CrNb3C3 (R3m) (under biaxial strain of +0.75% in the (0001) plane) was studied in PET-MAD-S 1.6 (machine-learned potential), where its energy difference ΔE with respect to the unstrained lattice equals 1.664 meV atom⁻¹ and its average in-plane stress (tensile positive) equals 3.044 GPa.
Within DFT (PBEsol), Pb5In7 (Pmm2) (under biaxial strain of +0.75% in the (001) plane) (remark: doubtful) is found to have an energy difference ΔE with respect to the unstrained lattice of 0.486 meV atom⁻¹.
TiRuPt2Si5 (P3m1) (-1.5% uniaxial strain along [0001]) was studied in MACE-MPA-0 (machine-learned potential), where its energy difference ΔE with respect to the unstrained lattice equals 1.606 meV atom⁻¹ and its longitudinal stress in uniaxial tension (+) or compression (−) equals -2.071 GPa.
Within CHGNet 0.3.0 (machine-learned potential), CuNpCsS3 (Cmcm) (+3% strain applied along the [010] axis) is found to have an energy difference ΔE with respect to the unstrained lattice of 1.418 meV atom⁻¹ and a longitudinal stress in uniaxial tension (+) or compression (−) of 0.630 GPa.